First-principles data

At the r²SCAN+D3(BJ)-ATM level, the (010) facet of CaIrO4 (#14) (5.1 Å film) shows a magnetic moment of 0.17 μB per atom.

At the r²SCAN level, neutral antisite tungsten on the hafnium sublattice (site 2 of 3) in Hf3Ti2W3C4 (#156) (48-atom cell) (remark: doubtful: the cells may differ in a second way, such as a distortion that only some of them made, so their differences needn't come from the stated change) shows a density of states within about 0.4 eV of the Fermi energy of 0.634 states/eV per atom.

At the r²SCAN+rVV10 level, Li2MgMnF6 (#146) shows a theoretical largest spacing between adjacent energy levels near the Fermi level of 3.974 eV and a theoretical energy gap between occupied and unoccupied states of 3.974 eV.

According to PBEsol, the (110) facet of Ir2CoPt (#99) (5.7 Å film) has a surface energy γ of 2.96 J m-2.

According to PBEsol, the neutral phosphorus vacancy (next to 3 Al and 1 Ga) in GaAl7P8 (#111) (64-atom cell, from the pure elements) has an E_form of 4.00 eV.

At the r²SCAN+D3(BJ) level, substitutional lead on the tin site (site 2 of 3) in VSn3S6Se2 (#10) (1 in 6) shows a substitution energy E_sub of 1.04 eV.

Experimentally, undoped LiNbO3 (R3c) has a band gap of 4.0 eV (approximate). According to AM05, substitutional gallium on the lithium site in ilmenite-type lithium metaniobate (1 in 8) has a theoretical largest spacing between adjacent energy levels near the Fermi level of 2.253 eV and a theoretical energy gap between occupied and unoccupied states of 1.651 eV.

At the PBEsol level, the (001) facet of Ag2Cu7 (#71) (12.5 Å film) (remark: doubtful) shows a density of states within about 0.2 eV of the Fermi energy of 0.334 states/eV per atom.

According to HISS, the (0001) facet of MgGa2 (#194) (3.4 Å film) has a WF of 4.23 eV.

According to HSE06, In substituting for Zn in Ba3Pd4Zn4 (I-42m) (1 in 12) has a substitution energy E_sub of -0.28 eV.

According to r²SCAN, substitutional vanadium on the hafnium site (9-fold site) in Hf2MoPtSi2 (#31) (1 in 8) has a substitution energy E_sub of 1.34 eV.

According to HISS, the (010) surface of SrNiF4 (Cmc21) (21.5 Å film) (remark: not the ground state) has an ionization potential of 8.59 eV.

According to LDA, neutral antisite antimony on the titanium sublattice in TiSbTe (#12) (30-atom cell) has a density of states within about 0.4 eV of the Fermi energy of 0.411 states/eV per atom.

According to HISS, the (100) facet of Sc4TiN4 (#87) (10.4 Å film) has a density of states within about 0.2 eV of the Fermi energy of 0.255 states/eV per atom.

According to MS-B86bl, HfNb3O6 (#148) has a theoretical largest spacing between adjacent energy levels near the Fermi level of 1.141 eV and a theoretical energy gap between occupied and unoccupied states of 1.141 eV.

At the PBEsol+DMFT level, infinite-layer SrCuO2 (#123) shows a long-time d-shell moment in the paramagnet (maximum over sites) of 0.169 Bohr magnetons and a highest instantaneous on-site magnetic moment of the d electrons of 0.754 Bohr magnetons.